First-principles data

## initially clean W(110) surface with H at a coverage of 7.1 × 10¹⁴ cm⁻², recoil ejection of WH from the surface, kick along the outward normal to the group WH as a whole with ligands that it shared with its neighbours, which has 10 W-W, 2 W-H and 2 H-W bonds to the surface and whose W lies 1.07 Å below the highest atom, 0.85 nm² cell at 0 K
r²SCAN+rVV10 on r²SCAN geometries results
remark: the same calculation in r2SCAN missed its lab check on differences between elements' cohesive energies
single-point removal energy of neutral WH with no geometry optimization: 10.97 eV

## surface reaction CH₃CO_ads → CH₃_ads + CO_ads on Rh(111) with an O precoverage of 11.9 × 10¹⁴ atoms/cm², 1.01 nm² cell
r²SCAN+rVV10//rev-vdW-DF2 results
remark: the same calculation in rev-vdW-DF2 missed its lab check on clean surfaces' barriers; the slab's lower magnetic state isn't used
forward barrier Ea,fwd, referenced to the adsorbed reactant: 1.26 eV
reverse activation barrier from the separately adsorbed products: 1.75 eV
ΔΔE_TS (covered − clean, each vs. gas phase): 1.03 eV

## shorted metal-ferroelectric-metal structure of Pca2_1 Hf₀.₅Zr₀.₅O₂(001) with Ti-terminated TiN(111) as top and bottom electrodes, 8 cation planes thick, ordered alloy, rock-salt TiN strained to fit the film, abrupt single-domain model, polarization counted from cubic fluorite, with Ta in place of all the outermost cations and 1/2 O added for each outermost cation at its top interface, at the top electrode
TASK on r²SCAN+rVV10 geometries results
remark: the same calculation in r2SCAN+rVV10 missed its lab check; includes any change in the interface's bonding
change in electron Schottky barrier height on polarization reversal (P away from minus toward the electrode): 0.09 eV

## PtF₆···N₂H₄ precursor complex on the gas-phase protolysis pathway to Pt(NH₂NH)F₅ + HF, triplet
r²SCAN-D4//ωB97X-D3(BJ) results
remark: not checked against measurements; strong spin-orbit coupling is left out
enthalpy relative to the separated reactants at 298 K: -280.5 kJ mol⁻¹

## indium gallium oxide (amorphous, 1 In per 5 Ga), Ga atom (bonded to 4 O; 3.39 Å from the defect) at an O vacancy holding two H (charge 0; as two H on metals; the missing O was bonded to 3 Ga; nearest metals Ga at 1.9 Å, Ga at 2.0 Å, Ga at 2.1 Å, Ga at 3.7 Å and Ga at 3.9 Å)
HSE06 on r²SCAN geometries results
remark: such values missed their lab check; a learned potential made the glass
nuclear quadrupole coupling constant C_Q of ⁷¹Ga: 20.2 MHz

## MoC (P-6m2), W migration by the vacancy mechanism, on Mo's site, paired with a vacancy of Mo
DFT (r2SCAN) results
Q_Bader(W), lowest-energy state: 1.60 e
m_W, lowest-energy state: 0 μ_B
defect-induced volume change upon relaxation, lowest-energy state: -2.1 Å3
nearest tungsten-carbon separation in the lowest-energy state: 2.16 Å

## pristine bixbyite-type Y₂O₃(111), O atom (in CHO2; bonded to C, and to Y of the surface) of reacted HCOOH (split into CHO2 (on Y) and H (on O)), coverage 0.52 per nm²
HSE06 ΔSCF on r²SCAN+rVV10 geometries results
remark: not checked against measurements; other products may be lower; less sure, as electrons probably drifted into a level that the hole pulls down
O 1s XPS chemical shift referenced to the O atom bonded to C in the free HCOOH molecule: -1.77 eV

## ordered Ga₀.₅Al₀.₅Sb (P4̄m2), B interstitial, an ordered alloy
r²SCAN+rVV10 with HSE06 band edges results
remark: a lower state may be missing; the guest may have taken a host atom's site; spin-orbit coupling matters here, and is left out
charge-state transition level (+1/−1) referenced to the VBM: 0.78 eV
charge-state transition level (+1/−1) under the CBM: 0.31 eV

## GaP, As replacing Ga, net spin 0 μB at charge 0 and 1 μB at charge -1
DFT (r2SCAN) results
remark: from an extrapolated curve; such values missed their lab check
relaxation energy in charge state -1, from the equilibrium geometry of charge state 0: 0.38 eV
mean number of phonons emitted (Huang–Rhys factor) on relaxing in charge state -1 from the charge 0 geometry: 40

## AlN(101̄0), otherwise clean, reaction Al(CH3)2* + H* → AlCH3* + CH4(g) (elimination from an adsorbed fragment; the group's CH3 leaves with the other site's H) at two bonded surface atoms (Al-H and N-Al(CH3)2), 1.23 nm² cell
r²SCAN+rVV10 results
remark: the saddle covers only a later part of the step; the surface rearranged as it relaxed
change in outward dipole moment per cell from the initial surface to the transition state: 0.26 e Å

## fluorinated wurtzite ZnO (101̄0) surface with an F coverage of 11.9 nm⁻², ligand transfer F* + ZrCl4 → Cl* + ZrFCl3, which hands Cl to a top Zn atom (originally bonded to 4 F and 1 O), 1.34 nm² cell
r²SCAN+rVV10 results
remark: this method missed its lab check on barriers; a higher saddle may lie on the way; a more strongly bound state lies off this path; the surface is metastable, as it has a lower form
overall energy barrier, desorption included (largest energy rise from any state to any later state): 1.71 eV

## β-Si₃N₄(101̄0) with 4.5 NH₂ and 4.5 NH per nm², in which Cl has replaced 3.0 NH₂ per nm², reaction NH2(surface) + HCl(g) → Cl(surface) + NH3(g), 1.32 nm² cell
r²SCAN+rVV10 results
remark: not checked against measurements
mean energy change of the reaction on going from zero to this coverage: -0.23 eV
ΔEr averaged over the coverage interval starting at 1.5 nm⁻² and ending at this coverage: -0.16 eV

## O-doped BAs (F-43m, 3.12% of As sites substituted, 1.1×10²¹ cm⁻³), periodic array of neutral dopants, at the undoped r2SCAN lattice, site symmetry mm2, no spin-orbit coupling
HSE06 on r²SCAN geometries results
remark: not checked against measurements; another form is close in energy, and other methods may prefer it
doping-induced shift of the lowest level of the split valence band edge (majority spin): -0.269 eV
majority-spin spectral weight of the lowest VBM sublevel: 13 %
energy shift on doping of the second-lowest component of the split valence band maximum in the majority-spin channel: -0.201 eV
share of the valence-band-edge spectral weight in its second-lowest split component (majority spin): 30 %
ΔE of the third-lowest VBM-derived level on doping, majority spin: -0.139 eV
SW of the third-lowest valence-band-edge sublevel, majority spin: 24 %

## GaN (P6₃mc), knocked-on nitrogen atom, wurtzite structure, bonded to 4 Ga, 192-atom cell at 0 K, kicked along [-1 0.57 0.43 0.55], 33° from pointing at a bonded neighbour, on a line that passes 1.1 Å from the Ga atom 1.6 Å ahead, one trajectory after a recoil of 17.2 eV
r²SCAN molecular dynamics results
final N_vac(Ga): 0.00
final N_vac(N): 1
final N_int + N_off-site + N_antisite: 2
N_repl (same-species replacements): 0.00
final PKA distance d_final from its starting site: 4.1 Å

## reaction Ru(cymene)(chd)* + O* → Ru(cyclo[CH2CHCHCHCHCH])(cymene)* + OH* on Ru(10-11), chd: 1,3-cyclohexadiene, cymene: p-cymene
harmonic transition-state theory on r²SCAN+rVV10//rev-vdW-DF2 results
remark: the same calculation in rev-vdW-DF2 missed its lab check on barriers; an adsorbate's ring lies on the surface, and has nearly left its metal
log10 of the reverse rate constant in s⁻¹ at 300 °C, per site at unit coverages: -32.1

## monoclinic ZrO₂ (P2₁/c), Sn replacing Zr, net spin 1 μB at charge +1 and 0 μB at charge 0
DD-r²SCAN results
remark: the host also self-traps holes; such values missed their lab check
vertical photoionization energy for hole emission from charge state +1: 1.99 eV

## sinoite (Si₂N₂O), B-B pair (B_Si–B_Si), charge -1, spin 1/2, about C1 symmetry, nucleus: B with 1 O at 1.46 Å and 3 N at 1.55 to 1.68 Å, part of the defect, 1.68 Å from the atom with the most spin
r²SCAN on HSE06 geometries results
remark: in a test radical the isotropic part was over 25% off the all-electron value
¹¹B Fermi contact term A_iso: -17.1 MHz
dipolar hyperfine coupling T of ¹¹B (A∥ = a_iso + 2T): 1.75 MHz

## SiH3SiH2 adsorbed on Co/Si-terminated CoSi(100) precovered with 3.4 CH2CHCH2 per nm², 1.17 nm² cell
r²SCAN+rVV10//rev-vdW-DF2 results
remark: the same calculation in rev-vdW-DF2 missed its lab check on clean surfaces; the layer rearranges into a higher form than its reference, and a lower one may exist; the slab's lower magnetic state isn't used
formation energy (reference species: SiH₄(g), H₂(g)): -1.63 eV
change in adsorption energy relative to the clean surface (positive = weaker binding): 1.17 eV

## Cu (Fm3̄m), zinc as a solute on the (111) face, unreconstructed, with the B step (close-packed, with a triangular microfacet), on the vicinal (332) surface with terraces 11.7 Å wide, one Zn per 7.6 Å of step, relative to Zn in place of a top-layer Cu atom in the terrace's middle
DFT-PBEsol results
remark: not checked against measurements; sensitive to the k-mesh
relative energy of the solute on a step-edge Cu lattice site: -0.08 eV
relative energy of the solute on a first-layer Cu lattice site at the base of the step: 0.17 eV
relative energy of the step-bound adatom configuration (additional Cu atom taken at the bulk energy per atom): 0.19 eV
relative energy of the adatom-on-terrace configuration (additional Cu atom taken at the bulk energy per atom): 0.71 eV

## indium zinc oxide (amorphous, 5 In per 1 Zn), O atom (bonded to 4 In at 2.16 to 2.29 Å), defect-free, quenched sample 4
LAK on r²SCAN geometries results
remark: such values missed their lab check; a learned potential made the glass
nuclear quadrupole coupling constant C_Q of ¹⁷O: 2.23 MHz

## Si_2O≡Si• dangling bond with added NH₂, near the HfO₂/Si(001) interface, 0.6 Å into the Si from interface 2, the lower (001) face of Si against HfO2
hybrid DFT (HSE06) results
remark: one site in one model; the site was built around H, so may be tight; a lower structure may be missing; the passivant also bonds to other atoms; its depth differs with its charge; not checked against measurements
energy released on binding a free NH₂ radical (positive if bound), charge 0 throughout: 4.19 eV
binding energy of NH₂ (positive for bound) referenced to the free NH₂ radical, EF at the valence-band maximum of Si: 3.87 eV
binding energy relative to an isolated NH₂ radical (positive if bound), EF at the middle of the Si gap: 4.19 eV
Eb relative to an isolated NH₂ radical (positive if bound), EF at the conduction-band minimum of Si: 4.07 eV

## bare Si(111) reconstructed 2×2 with adatoms and rest atoms, surface Si atom (bonded to 4 Si; 1.9 Å below the adsorbate-free surface's top heavy atom; one of 2 alike) beside reacted AlMe3 (split into C2H6Al (on Si) and CH3 (on Si)), coverage 0.65 per nm²
r²SCAN on r²SCAN+rVV10 geometries results
remark: the real surface's full reconstruction is left out; other products may be lower
ground-state q_Bader(Si): 0.06 e
Bader charge on Si in the core-hole state, including the charge of the hole: -1.36 e
initial-state ΔBE(Si 2p3/2) range across like atoms (max − min): 0.17 eV

## ordered Mg₀.₁₂₅Zn₀.₈₇₅Se (F4̄3m), Li replacing Zn, an ordered alloy, on the 4b site with 4 Se neighbours at a mean 2.47 Å
DD-RSH-CAM results
remark: a further charge may be stable; this method missed its lab check
maximum stable charge state, q_max: 1 e
lowest stable charge state q: -1 e

## the reaction Al(C2H5)Cl2* → Al(C2H5)Cl* + Cl* on Al-terminated NiAl(100)
r²SCAN+rVV10//rev-vdW-DF2 results
remark: this method puts whole depositions too far uphill
surface reaction energy ΔE, each adsorbate in its own cell: 0.03 eV